Calculated properties

Li2PrSb2 in P-3m1 by r2SCAN+rVV10 => formation energy -0.85 eV per atom
Cr2LiCsAs2 in P4/nmm by r2SCAN+rVV10 => largest atomic moment 3.24 μB, magnetisation 0.00 T, size of the spin polarisation at Fermi level 0.0 %, lead of parallel spins over the best other order -9 meV per magnetic atom
CsLi2Bi in Pmmn by HSEsol => theoretical band gap 0.90 eV
TiTl3CsO4 in P1 by HSEsol => formation energy -1.61 eV per atom